DFT results

* NiSi (MnP prototype), (110) twin boundary, O interstitial, one solute atom per 0.68 nm²: RPBE (remark: not checked against measurements) segregation energy from its most stable form, which pushes one Ni off its site into an interstice, in bulk NiSi (negative if bound) (most stable site) -0.64 eV